Simulation summary

PET-OMAD-S (machine-learned potential) run on Ir₃AgCu₄Al₈ [Cm], ε_biax = -1% in the (100) plane finished: volume = 15 Å³ per atom